Simulation summary

a-InGaZnO4 (cooling rate 270 K/ps), Zn atom (bonded to 3 O; to 4 O without the defect; 1.98 Å from the defect) at an O vacancy (charge 0; the missing O was bonded to 2 In and 2 Zn; nearest metals In at 1.4 Å, Zn at 2.0 Å, Zn at 2.0 Å, Zn at 3.3 Å and Ga at 3.3 Å)
functional: HSE06 on r²SCAN geometries
remark: such values missed their lab check; a learned potential made the glass; the structure isn't a minimum in HSE06; includes a lasting rearrangement of the glass; the sign means little, as η is near 1
quadrupole coupling C_Q of ⁶⁷Zn: -18.3 MHz